Calculated properties

At the GGA-PBEsol level, Cs2SiH6 [#225] shows a C44 of 9.93 GPa, a Poisson's ratio (Hill) of 0.283, a longitudinal wave velocity of the polycrystalline aggregate of 3.015 km s⁻¹, a v_t (polycrystal) of 1.657 km s⁻¹ and a Debye temperature derived from elastic moduli of 217.9 K.
According to GGA-PBEsol, In2SnS [I-42d] has a C44 of 22.90 GPa, a Poisson's ratio (Hill) of 0.332, a longitudinal wave velocity of the polycrystalline aggregate of 3.513 km s⁻¹, a v_t (polycrystal) of 1.763 km s⁻¹ and a Debye temperature derived from elastic moduli of 188.4 K.
At the GGA-PBEsol level, PbZnS2 [#166] shows a C44 of 31.47 GPa, a Poisson's ratio (Hill) of 0.360, a longitudinal wave velocity of the polycrystalline aggregate of 3.959 km s⁻¹, a v_t (polycrystal) of 1.851 km s⁻¹ and a Debye temperature derived from elastic moduli of 227.3 K.
According to HSE, BaPdCuAl [#160] has a C44 of -4.97 GPa.